| Compound | Space group | Case | Theory | Result |
|---|---|---|---|---|
| CrMnSe₄ | - | neutral missing manganese atom in a sheet, periodic cell with 36 atoms | LDA | DOS within ~0.4 eV of EF 0.644 states/eV per atom; spin polarisation in the vicinity of the Fermi level 48.04 %; total magnetization of the cell 24.52 μB; largest single-site spin moment (m_max) 2.783 μB |
| Rh₄CuAl₃ | R-3m | - | OFR2 | DOS within ~0.4 eV of EF 0.381 states/eV per atom |